Simulation summary

Ga_i in amorphous Ru₇₂B₂₈, largest interstitial voids as initial sites, relaxed, arithmetic mean over sites | RPBE on r²SCAN geometries (remark: the same calculation in r2SCAN missed its lab check; a learned potential made the glass; other atoms move most in some hops; single hops understate the barrier to diffusion) | lowest single-hop migration barrier 1.53 eV